Calculated properties

* β-silicon nitride [P63/m], point defect Tc_Si, charge +1, spin 1, about Cs symmetry, nucleus: Si with 4 N at 1.71 to 1.75 Å, 3.13 Å from the atom with the most spin: HSE06 hybrid DFT local spin population from Voronoi analysis 0.008 electrons, local s-channel spin population (PAW-sphere projection) 0.002 electrons, N_p↑ − N_p↓ in the atom's PAW sphere 0.005 electrons, d-orbital spin population in the atom's PAW sphere 0.002 electrons
* MoSi2(s) formation via MoCl5(g) + 9/4 Si2H6(g) → MoSi2(s) + 5/2 SiCl2(g) + 27/4 H2(g): CCSD(T) with measured sublimation enthalpies and rev-vdW-DF2's formation energy of the solid heat of reaction at 298 K (ΔH) -3.42 eV
* hafnium oxide (HfO2) [Pca21], point defect N_O, 4-coordinate O site, mean O–Hf bond length 2.18 Å, spin-only moments 0 μB (charge +7) and 1 μB (charge +6): DD-r2SCAN (remark: it has rearranged away from the named sites; one charge is never the lowest (negative U); an unsure charge correction; a lower structure may be missing) E(+7/+6) - E_VBM 1.60 eV, E_CBM - E(+7/+6) 5.28 eV
* non-crystalline Ga-Zn oxide of metal composition Ga:Zn = 5:1, Ga atom (bonded to 4 O; 3.79 Å from the defect) at an O vacancy (charge 0; the missing O was bonded to 2 Ga and 1 Zn; nearest metals Zn at 1.6 Å, Ga at 1.7 Å, Ga at 1.7 Å, Ga at 3.2 Å and Ga at 3.7 Å): HSE06 on r2SCAN geometries (remark: such values missed their lab check; a learned potential made the glass) ⁷¹Ga quadrupole coupling C_Q (eQV_zz/h) 18.7 MHz
* non-crystalline Ga-Zn oxide of metal composition Ga:Zn = 2:1, O atom (bonded to 2 Ga and 1 Zn; to 2 Ga and 2 Zn without the defect; 3.85 Å from the defect) at interstitial H (charge +1; as a hydroxyl; nearest metals Zn at 2.4 Å, Zn at 2.5 Å, Ga at 2.6 Å, Zn at 2.7 Å and Ga at 3.0 Å): LAK on r2SCAN geometries (remark: such values missed their lab check; a learned potential made the glass; includes a lasting rearrangement of the glass) ¹⁷O C_Q 3.64 MHz
* 3C-SiC [F-43m], Cl on C's site, net spin 1 μB at charge +2 and 0 μB at charge +1: HISS (remark: such barriers missed their lab check, and real ones can be far lower) classical e⁻ capture barrier (CCD curve crossing, q_initial = +2) 0.29 eV, ΔE_b for e⁻ capture (Marcus), initial charge state +2 0.27 eV
* reaction WH2Cp2(g) + 4/3 (CH3)2NNH2(g) → W(s) + 2 cyclo[CH2CH2CH2CHCH](g) + 4/3 CH3NCH2(g) + 2/3 N2(g): r2SCAN+rVV10//rev-vdW-DF2 (remark: this method missed its lab check, putting depositions too far uphill) ZPE-uncorrected reaction energy (electronic energies only) -1.78 eV, Gibbs free energy change at 200 °C for gaseous reactants and products each at 1 bar -3.17 eV, Gibbs free energy change at 300 °C for gaseous reactants and products each at 1 bar -3.46 eV, Gibbs free energy change at 400 °C for gaseous reactants and products each at 1 bar -3.75 eV
* clean Ta(110), ordered monolayer of the sulfonic acid C12H26O3S (R-SO3H → RSO3* + ½ H2, R = dodecyl), surface density 3.72 molecules per nm², 2 in each cell: rev-vdW-DF2 (remark: this kind of calculation missed its lab check; such changes were mostly too negative) change in work function after coating (Δφ) -2.74 eV
* HZO (HfZrO4) [Pc], La_Zr-V_O complex, O site, CN = 1 Hf + 2 Zr, ⟨d⟩ = 2.11 Å, M = 0 μB (q = -1) and 1 μB (q = -2): HSE06 hybrid DFT (remark: one charge is never the lowest (negative U); the host also self-traps holes; such energies were too low in their lab check) E_em for hole capture at q = -2 (vertical, if radiative) 4.39 eV
* SiH3N(CH3)2* → SiH2N(CH3)2* + H* step on Si-terminated Mo3Si(110) at a CO precoverage of 3.0 nm⁻², in-plane cell area 1.35 nm²: RPBE//rev-vdW-DF2 activation barrier relative to the adsorbed reactant 0.04 eV, transition-state energy relative to the gas-phase reactant -0.99 eV, ΔE_TS relative to the clean surface (gas-phase reference for both) -0.01 eV
* Si(100)(2×1) with two H atoms per dimer (one on each Si), etch step (*Si)2(*SiH)Si• + CH3Cl(g) → (*Si)2(*SiH)SiCl + CH3(g) (the dangling bond taking Cl from CH3Cl), simulation cell of 1.18 nm²: RPBE//r2SCAN+rVV10 (remark: not checked against measurements) initial-state adsorption energy E_ad (negative for binding) 0.16 eV, reaction energy ΔE_r (free reactants → free products) -0.29 eV, reaction energy from separated reactants to adsorbed products -0.26 eV, desorption energy E_des of the volatile product -0.03 eV
* lone H ad-atom on Rh(100): r2SCAN+rVV10 (remark: the program warned about an electronic state) shortest adatom–Rh bond length at the global-minimum site 1.75 Å, h_ad at the global-minimum site (zero at the clean surface's outermost atom) 1.16 Å, Bader charge in the most favourable adsorption site -0.18 e, size of the adatom's Hirshfeld spin moment at its lowest-energy binding site 0.00 μB
* NaCl-type CaO with 8 Sr substituted for Ca per 16 formula units, space group P1, single quasi-random configuration, relaxed stress-free cell: r2SCAN+rVV10 (remark: not checked against measurements) normalized projection of the VBM onto O atoms 0.94, normalized projection of the VBM onto Sr atoms 0.06, fractional contribution of strontium to the conduction band edge 0.56, fractional contribution of calcium to the conduction band edge 0.42
* non-crystalline In–Ga–Zn oxide with [In]:[Ga]:[Zn] = 1:3:6, O atom (bonded to 2 Ga and 2 Zn at 1.85 to 2.25 Å), no defects, quench #8: LAK on r2SCAN geometries (remark: such values missed their lab check; a learned potential made the glass) ¹⁷O C_Q -2.28 MHz
* α-quartz GeO2 [P3121], N on O's site next to interstitial H, in its lowest form at each charge: DD-r2SCAN (remark: not checked against measurements) E(+1/0) - E_VBM 2.68 eV, linear pressure coefficient of ε(+1/0) − E_VBM 16 meV/GPa, pressure dependence of the (+1/0) level depth below E_C, d(E_C − E_T)/dP 32 meV/GPa
* Mo(CH2CHCHCH2)3* → Mo(CH2CHCHCH2)2(CH2CHCCH2)* + H* on Mo(110) precovered with 9.1 NH/nm², in-plane cell area 1.75 nm²: optB88-vdW//rev-vdW-DF2 (remark: the same calculation in rev-vdW-DF2 missed its lab check on clean surfaces' barriers; an adsorbed state may be short-lived; the layer has a lower arrangement that the search missed) activation barrier relative to the adsorbed reactant 0.65 eV
* non-crystalline Ga-Zn oxide of metal composition Ga:Zn = 1:1, O atom (bonded to 1 Ga and 2 Zn; 1.77 Å from the defect) at interstitial H (charge +1; as a hydroxyl; nearest metals Zn at 2.3 Å, Zn at 2.3 Å, Ga at 2.4 Å, Zn at 2.5 Å and Ga at 3.0 Å): HSE06 on r2SCAN geometries (remark: such values missed their lab check; a learned potential made the glass) ¹⁷O C_Q 5.44 MHz
* the aqueous cleavage of the Si-O bond of Si(OH)3-OH by acid hydrolysis with H3O⁺, 2 further explicit waters, etchant at 1 mol/L, associative path: r2SCAN-D4/SMD//B3LYP-D4 (remark: this method missed its lab check; the change with temperature is unreliable; probably too high, as the hydronium must stay beside the bond) decadic logarithm of the Eyring–Polanyi rate per bond in s⁻¹ at 80 °C with etchant at 1 mol dm⁻³ 3.4, decadic logarithm of the Eyring–Polanyi rate per bond in s⁻¹ at 160 °C with etchant at 1 mol dm⁻³ 3.7
* non-crystalline In–Ga–Zn oxide with [In]:[Ga]:[Zn] = 1:4:1, O atom (neighbours Ga at 1.82 Å (which has 4 O), Ga at 1.85 Å (4 O), Zn at 2.22 Å (5 O)), pristine structure from quench run 5, 1 eV line broadening, absolute energy scale set by the measured peak of ZnO: r2SCAN with a full core hole (remark: such values missed their lab check; a learned potential made the glass) oxygen K-edge photoabsorption onset (defined by σ reaching 0.25 Mb) 532.46 eV, centroid energy of the O K-edge absorption spectrum between 528 and 548 eV 538.18 eV, O K-edge XAS peak position (1st of 3 peaks) 534.0 eV, energy of the 2nd of 3 maxima in the oxygen K-edge X-ray absorption spectrum 535.7 eV, hν at O K-edge XAS peak 3 of 3 539.8 eV
* the reaction SiH2I2* → SiH2I* + I* on Si-terminated IrSi(011) (axes b < a < c) precovered with 8.9 Cl per nm², 1.57 nm² cell: r2SCAN+rVV10//rev-vdW-DF2 (remark: the same calculation in rev-vdW-DF2 missed its lab check on clean surfaces' barriers; it may split as it lands; DFT didn't follow the whole path) activation barrier relative to the adsorbed reactant 0.57 eV
* regular Si-Si bond with added H near the interface of SiO2 on Si0.5Ge0.5(001) strained to Si, 1.6 Å from interface 1 on the Si0.5Ge0.5 side: HSE06 hybrid DFT (remark: one site in one model; its depth differs with its charge; this method missed its lab check) isotropic hyperfine coupling constant A_iso of the 73Ge nucleus with the most spin density, charge state 0 -141.0 MHz
* single Pt atom adsorbed at the B step edge (triangular microfacet) of Ru(0001): transition-state theory on r2SCAN+rVV10 with PBEsol's prefactor (remark: this method missed its lab check on barriers; the slab's magnetism may be an artefact) Γ_edge per path for hops along the step foot at 25 °C 1.6 s⁻¹, Γ_edge per path for hops along the step foot at 100 °C 400 s⁻¹, Γ_edge per path for hops along the step foot at 250 °C 210000 s⁻¹, Γ_edge per path for hops along the step foot at 400 °C 6.7e+06 s⁻¹
* a-Ga2O3, Ga atom (neighbours O at 1.88, 1.94, 1.96 and 2.11 Å; H at 1.59 Å; nearest metal Ga at 2.88 Å; 1.59 Å from the defect) at an O vacancy holding one H (charge -1; as H on metal; the missing O was bonded to 3 Ga; nearest metals Ga at 1.5 Å, Ga at 1.7 Å, Ga at 2.0 Å, Ga at 3.1 Å and Ga at 3.3 Å): r2SCAN meta-GGA (remark: not checked against measurements; a learned potential made the glass; metals trap two of the electrons; without the cell's charged background, about 0.2 eV higher per unit of positive charge; with the core hole its sign may differ) initial-state Ga 1s binding energy relative to the average for gallium in the defect-free film -0.08 eV, initial-state contribution to the Ga 1s binding energy shift, referenced to the same atom with no defect present -0.20 eV
* 4H-SiC (P63mc) with Mn on 6.25% of the C sites (3.0×10²¹ cm⁻³), periodic array of neutral dopants, site beside 4 Si (hexagonal), at the undoped r2SCAN lattice, site symmetry m, no spin-orbit coupling: LAK on r2SCAN geometries (remark: not checked against measurements; another form is close in energy, and other methods may prefer it) host-core-aligned shift of the valence band maximum (VBM) with doping -0.205 eV, VBM spectral weight 69 %, manganese character of the valence band edge 4.8 %, minority-minus-majority spin splitting of the valence band maximum (VBM) -0.003 eV